Formula, System, Method, Remark, Result
corundum (aluminum oxide), "Hf-for-Al substitution paired with a La-for-Al substitution (HfAl–LaAl), charge +2, spin 1/2, about C1 symmetry, nucleus: Al with 6 O at 1.77 to 2.23 Å, 2.23 Å from the atom with the most spin", PBEsol on HSE06 geometries, the isotropic part lacks core polarization, isotropic ²⁷Al hyperfine coupling a -11.9 MHz; axial ²⁷Al hyperfine coupling b (A∥ = a + 2b) 0.00 MHz
α-cristobalite SiO2(101) with a single-silanol density of 4.9 nm⁻², "band of the bend of OH bonded to Si (mixed with the Si-O stretch of OH bonded to Si; motion of the slab's own bonds; one mode per cell) at the reacting site after the step O-Hf(C5H5)(NMe2)2* → O-HfH(C5H5)(NMe2)* + MeN=CH2 (earlier: HfCp(NMe2)3 binds at O-H and loses NMe2 as HNMe2), 1.6 nm² per periodic cell", PBEsol, not checked against measurements; the product may have lower forms, "infrared intensity (per cell, field normal to the surface) 0.2 km/mol"